First-principles data

We ran r2SCAN meta-GGA on an O atom (bonded to 2 Ga and 1 Zn; 2.81 Å from the defect) at an O vacancy holding one H (charge -1; as H on metal; the missing O was bonded to 2 Ga and 1 Zn; nearest metals Ga at 2.0 Å, Ga at 2.2 Å, In at 2.6 Å, Zn at 2.6 Å and Ga at 3.3 Å) in amorphous InGaZnO4 of low density (5.24 g/cm³) (remark: not checked against measurements; a learned potential made the glass; it may ionize in a larger cell; metals trap two of the electrons, and in HSE06 such forms are almost never as stable as charge +1; without the cell's charged background, about 0.2 eV higher per unit of positive charge; with the core hole its sign may differ) and found that its initial-state O 1s core-level binding energy shift relative to the O average in the defect-free film is 0.26 eV and its initial-state O 1s core-level binding energy shift relative to the same atom in the defect-free structure is 0.01 eV.